When SnI2·2H2O (space group I-4m2) is calculated with r2SCAN, the electron density-of-states effective mass is 2.22 m₀, the lightest principal electron mass is 0.16 m₀, the vertical energy gap from the conduction band edge to the next band up is 0.02 eV, the DOS effective mass md* for holes is 0.76 m₀, the mh* along the lightest direction is 0.09 m₀ and the splitting between the top two valence bands at the VBM is 1.80 eV.
When rhombohedral CsLiO3Sn2 (space group R-3c, no. 167) is calculated with r2SCAN+rVV10, the electron density-of-states effective mass is 1.31 m₀, the lightest principal electron mass is 0.55 m₀, the maximum directional electron effective mass is 0.59 m₀, the vertical energy gap from the conduction band edge to the next band up is 1.06 eV, the DOS effective mass md* for holes is 0.47 m₀ and the mh* along the lightest direction is 0.44 m₀.
When orthorhombic CuHfKSe4Zn (space group Ama2, no. 40) is calculated with r2SCAN+rVV10, the electron density-of-states effective mass is 0.69 m₀, the lightest principal electron mass is 0.57 m₀, the maximum directional electron effective mass is 1.55 m₀, the vertical energy gap from the conduction band edge to the next band up is 0.18 eV, the DOS effective mass md* for holes is 1.34 m₀ and the mh* along the lightest direction is 0.40 m₀.
We ran r2SCAN+rVV10 on chalcopyrite As2SiZn (space group I-42d, no. 122) and found that its electron density-of-states effective mass is 0.58 m₀, its lightest principal electron mass is 0.29 m₀, its maximum directional electron effective mass is 0.57 m₀, its vertical energy gap from the conduction band edge to the next band up is 0.36 eV, its DOS effective mass md* for holes is 0.40 m₀ and its mh* along the lightest direction is 0.29 m₀.
When tetragonal OSSn2 (space group P4/nmm, no. 129) is calculated with r2SCAN, the electron density-of-states effective mass is 0.39 m₀, the lightest principal electron mass is 0.27 m₀, the maximum directional electron effective mass is 0.48 m₀, the vertical energy gap from the conduction band edge to the next band up is 1.20 eV, the DOS effective mass md* for holes is 1.20 m₀ and the mh* along the lightest direction is 0.79 m₀.
When TlOBr (space group R-3m) is calculated with r2SCAN+rVV10, the electron density-of-states effective mass is 0.15 m₀, the lightest principal electron mass is 0.142 m₀, the maximum directional electron effective mass is 0.169 m₀, the vertical energy gap from the conduction band edge to the next band up is 2.20 eV, the DOS effective mass md* for holes is 6.62 m₀ and the mh* along the lightest direction is 2.216 m₀.
When orthorhombic ordered Sn0.5Ge0.5I2 (space group Pmm2, no. 25) is calculated with r2SCAN, the electron density-of-states effective mass is 0.98 m₀, the lightest principal electron mass is 0.08 m₀, the maximum directional electron effective mass is 49.24 m₀, the vertical energy gap from the conduction band edge to the next band up is 0.77 eV, the DOS effective mass md* for holes is 0.90 m₀ and the mh* along the lightest direction is 0.39 m₀.
We ran r2SCAN+rVV10 on monoclinic AlSiTc (space group C2/m, no. 12) and found that its electron density-of-states effective mass is 1.09 m₀, its lightest principal electron mass is 0.42 m₀, its maximum directional electron effective mass is 1.52 m₀, its vertical energy gap from the conduction band edge to the next band up is 1.32 eV, its DOS effective mass md* for holes is 1.28 m₀ and its mh* along the lightest direction is 0.33 m₀.